Within DFT (PBEsol), Ta2Pt4Ni3 (C2/m) is found to have a wavenumber of the lowest-lying optical phonon at the Brillouin zone centre (negative if imaginary) of 72.21 cm^-1.

Within HSE06 hybrid DFT, a neutral vacant La site (VLa) (next to 8 La and 4 Sn) in ordered La3Sn0.5Ge0.5 (P4/mmm) (32-atom cell, from the pure elements) (remark: doubtful: it includes the strain energy of another functional's geometry) is found to have an E_f of 1.17 eV.

Within HSE06 hybrid DFT, the (10-10) surface of Ca2LaGa6 (P6/mmm) (19.1 Å film) is found to have a vacuum work function of 4.17 eV.

A (10-10)-oriented surface of Hf2NiAsP (P63/mmc) (6.5 Å film) was studied in r2SCAN meta-GGA, where its E_surf equals 1.89 J/m^2.

The (100) surface of ZrMn2P2 (I4/mmm) (3.8 Å film) was studied in r2SCAN meta-GGA (remark: doubtful: it includes the strain energy of another functional's geometry), where its E_surf equals 2.26 J/m^2.

B3AlNP3 (Amm2) was studied in GFN1-xTB (tight binding), where its bulk modulus K equals 139 GPa.

Within HSE06 hybrid DFT, a (100)-oriented surface of BaInP (Pnma) (3.8 Å film) is found to have a theoretical min. direct gap of 0.933 eV.

Nb2TaMo (Fm-3m) was studied in r2SCAN meta-GGA, where its electronic density of states near the Fermi level (within about 0.4 eV) equals 1.054 states/eV per atom.